First-principles data

compound  space group  system  functional  remark  result
ordered NiGe₀.₅Si₀.₅  P2₁/m  +2% biaxial strain in the (001) plane, other dimensions held  PBE  -  density of states within about 0.4 eV of the Fermi energy 0.293 states/eV per atom
Eu4Ag3InAs4  P-6m2  at 1.5 GPa  RPBE  doubtful  density of states within about 0.4 eV of the Fermi energy 0.290 states/eV per atom; spin polarisation of the electronic states near the Fermi level 23.98 %
In₂AlN₂As  Pm  +1.6% biaxial strain in the (010) plane  PBEsol  -  density of states within about 0.4 eV of the Fermi energy 0.158 states/eV per atom; strain energy Es 4.376 meV atom⁻¹; average in-plane stress (σxx + σyy)/2 (tensile > 0) 2.162 GPa
YVAl6  Fmm2  -  PBE  -  density of states within about 0.4 eV of the Fermi energy 0.464 states/eV per atom
ordered Mo₂Se₀.₅S₀.₅  P3m1  on the lattice of Bi4SeS  r²SCAN+rVV10  -  density of states within about 0.4 eV of the Fermi energy 0.716 states/eV per atom
Ga₃Al₃N₄As₂  Pmm2  -  BLYP  -  density of states within about 0.4 eV of the Fermi energy 0.116 states/eV per atom
spinel FeCr₂S₄  Fd3̄m  at 5 GPa  PBE  doubtful: the average over energy may be far from the value at the Fermi level itself, and can even change the other way  density of states within about 0.4 eV of the Fermi energy 0.481 states/eV per atom; spin polarisation of the electronic states near the Fermi level 83.33 %
FePt₂Ni₉  P4/mmm  +2% uniaxial strain along [001], other dimensions held  LDA  -  density of states within about 0.4 eV of the Fermi energy 1.417 states/eV per atom; spin polarisation of the electronic states near the Fermi level -47.69 %; largest single-site spin moment (m_max) 2.831 μ_B
MgAl  Imma  -  PBEsol  -  density of states within about 0.4 eV of the Fermi energy 0.420 states/eV per atom; ΔE relative to the R3̄m configuration -16.90 meV atom⁻¹
Ti₂RuIrO₈  Cmm2  -  revTPSS  -  density of states within about 0.4 eV of the Fermi energy 0.398 states/eV per atom; spin polarisation of the electronic states near the Fermi level 1.67 %; largest single-site spin moment (m_max) 0.810 μ_B
Al₄HfZrC₅  R3m  +3% biaxial strain in the (0001) plane, other dimensions held  optB88-vdW  -  density of states within about 0.4 eV of the Fermi energy 0.156 states/eV per atom
Co₃TiSi₈  Cmmm  at 4 GPa  PBE  -  density of states within about 0.4 eV of the Fermi energy 0.375 states/eV per atom
PdPt₂Te₃  Cmc2₁  +1% biaxial strain in the (001) plane  revPBE  -  density of states within about 0.4 eV of the Fermi energy 0.565 states/eV per atom
Pd₂NiB₃  Cmcm  +3% uniaxial strain along [010], other dimensions held  PBE  -  density of states within about 0.4 eV of the Fermi energy 0.325 states/eV per atom
Cd₂Bi₂O₇  C2/m  -  PBE  doubtful  density of states within about 0.4 eV of the Fermi energy 0.086 states/eV per atom
δ-MoN  P6₃mc  +1% biaxial strain in the (0001) plane, other dimensions held  LDA  -  density of states within about 0.4 eV of the Fermi energy 0.409 states/eV per atom
TiNbVN₃  C2/c  -  PBE  -  density of states within about 0.4 eV of the Fermi energy 0.555 states/eV per atom; ΔE relative to the Imm2 configuration 0.450 meV atom⁻¹
VW₂MoSe₈  P3m1  -  PBE+D3(BJ)  -  density of states within about 0.4 eV of the Fermi energy 0.175 states/eV per atom; spin polarisation of the electronic states near the Fermi level -21.80 %; largest single-site spin moment (m_max) 0.825 μ_B
Ta2NbN3  P3  -2.4% uniaxial strain along [11-20]  r²SCAN  doubtful: the average over energy may be far from the value at the Fermi level itself, and can even change the other way  density of states within about 0.4 eV of the Fermi energy 0.111 states/eV per atom
NbTi₂W₃N₆  P3m1  -  LDA (VWN)  -  density of states within about 0.4 eV of the Fermi energy 0.409 states/eV per atom
ordered Ta₀.₃₇₅Nb₀.₆₂₅N  Pm  -  r²SCAN  -  density of states within about 0.4 eV of the Fermi energy 0.169 states/eV per atom
CuO2  Fd-3m  -  PBE+U  -  density of states within about 0.4 eV of the Fermi energy 0.771 states/eV per atom; spin polarisation of the electronic states near the Fermi level 72.08 %; largest single-site spin moment (m_max) 0.463 μ_B
ordered PtS₀.₅Se₁.₅  P2₁/m  -1% uniaxial strain along [001]  PBE+D3(BJ)  -  density of states within about 0.4 eV of the Fermi energy 0.220 states/eV per atom; strain energy Es 0.822 meV atom⁻¹; applied uniaxial stress (σ > 0 for tension) -1.342 GPa
Be₂LiZnAl₂  Pm  on the lattice of Be2CuZnAl2  PBE  -  density of states within about 0.4 eV of the Fermi energy 0.268 states/eV per atom
Sb₄NBr  P3m1  -  PBE  -  density of states within about 0.4 eV of the Fermi energy 0.365 states/eV per atom
TaNbCN  Cm  -2.4% uniaxial strain along [010]  LDA  -  density of states within about 0.4 eV of the Fermi energy 0.379 states/eV per atom
TiCrO₄  Pmn2₁  +2.25% shear strain between [010] and [001]  PBEsol  -  density of states within about 0.4 eV of the Fermi energy 0.195 states/eV per atom; spin polarisation of the electronic states near the Fermi level 99.77 %; largest single-site spin moment (m_max) 1.634 μ_B; strain energy Es 0.634 meV atom⁻¹; shear component of the stress tensor 0.867 GPa
LiCuZr4Sb6  I-42m  -3% uniaxial strain along [110]  PBEsol  -  density of states within about 0.4 eV of the Fermi energy 0.563 states/eV per atom; applied uniaxial stress (σ > 0 for tension) -2.514 GPa
TaS2  P63mc  on the lattice of TaSe2  PBE+D3(BJ)  doubtful  density of states within about 0.4 eV of the Fermi energy 0.647 states/eV per atom
Sn₃C₅Si₄  P3m1  -  LDA  -  density of states within about 0.4 eV of the Fermi energy 0.277 states/eV per atom
NaLiMn₄S₈  F4̄3m  -0.5% biaxial strain in the (110) plane  PBEsol  doubtful  density of states within about 0.4 eV of the Fermi energy 0.488 states/eV per atom; spin polarisation of the electronic states near the Fermi level -85.08 %
Hf₃Ta₂Se₈Te₂  P3m1  at 1.5 GPa  PBE  -  density of states within about 0.4 eV of the Fermi energy 0.370 states/eV per atom